Calculated properties

Q: What does GGA-PBE give for IrSn2 [Fm-3m, cubic]?
A: The softest optical mode frequency at q = 0 (negative if unstable) is 139.3 1/cm.

Task: estimate the GGA-PBE result for O4TiW [I-4m2, tetragonal] ((001)-plane biaxial strain: +2%, cell clamped out of plane).
Answer: softest optical mode frequency at q = 0 (negative if unstable) -70.09 1/cm

Task: estimate the GGA-PBE result for TiW [Cmmm, orthorhombic] (-2% (001) biaxial strain).
Answer: softest optical mode frequency at q = 0 (negative if unstable) 147.5 1/cm

Q: What does PET-OMat-S (machine-learned potential) give for GaAlAsSb [P3m1]?
A: The softest optical mode frequency at q = 0 (negative if unstable) is 55.48 1/cm.

Task: estimate the MACE-MPA-0 (machine-learned potential) result for Sn7Ge [Cm].
Answer: softest optical mode frequency at q = 0 (negative if unstable) 34.38 1/cm

Q: What does DFT-LDA give for AlBiGaP [Pmm2, orthorhombic]?
A: The softest optical mode frequency at q = 0 (negative if unstable) is 55.92 1/cm.

Task: estimate the GFN1-xTB (tight binding) result for GeSi3 [P3m1] (+2.4% biaxial strain in the (0001) plane).
Answer: softest optical mode frequency at q = 0 (negative if unstable) 77.69 1/cm

Q: What does GGA-PBE give for YPb2TaO6 [Amm2]?
A: The softest optical mode frequency at q = 0 (negative if unstable) is 44.86 1/cm.

Q: What does PET-OMAD-S (machine-learned potential) give for Hf5Pt3Si8 [Pm, monoclinic]?
A: The softest optical mode frequency at q = 0 (negative if unstable) is 37.15 1/cm.

Q: What does PET-MAD-S 1.6 (machine-learned potential) give for Al5AsC3 [P63mc, hexagonal]?
A: The softest optical mode frequency at q = 0 (negative if unstable) is 41.94 1/cm.

When BN (zincblende, F-43m) is measured, the electronic permittivity is 4.46 (300 K).
Task: estimate the r2SCAN+D3(BJ)-ATM result for w-BN [P63mc].
Answer: softest optical mode frequency at q = 0 (negative if unstable) 487.7 1/cm and average electronic part of the relative permittivity 4.457

Q: What does GGA-PBE give for N2NbTi [P-6m2, hexagonal]?
A: The softest optical mode frequency at q = 0 (negative if unstable) is 189.8 1/cm.